Calculated properties

* Cs2SbBr6 [Fm-3m, cubic]: vdW-DF-cx calculated density 4.60 g cm⁻³, energy relative to competing phases -17 meV/atom, total DOS at the Fermi energy 0.39 per eV per atom
* Y4Te3S4 [C2/m, monoclinic], substitutional calcium impurity at the yttrium site (Ca_Y): the study of a defect (r2SCAN, against HSE06's band edges) defect formation energy at mid-gap under the most favorable growth conditions 0.39 eV
* Ba–S in Al12Ga24N36: HSE06 with charge correction, and PBE+U band edges corrected to HSE06 defect level above the VBM 1.344 eV, PL energy 1.97 eV
* Cs2Zn3S4 [C222]: DFT-HSE06 calculated band gap Eg 3.67 eV
* 10^18.3 cm⁻³ Ga-doped GeO2 from growth at 700 °C and anion share 0.9: r2SCAN (remark: an upper limit) log₁₀ of the charge carried by compensating defects in e per cm³ 12
* Zr2Ti5N8 [P-1, triclinic]: DFT-r2SCAN ΔEf -1.84 eV atom⁻¹
* 1.6-µm-thick (GeSi)(Si) layer doped at 2 × 10¹⁵ cm⁻³: DFT-PBEsol energy of formation from the binary constituents 7.9 meV/atom
* V5Pt [P-3m1], (0001) surface: DFT-PBE E_surf 2.64 J/m2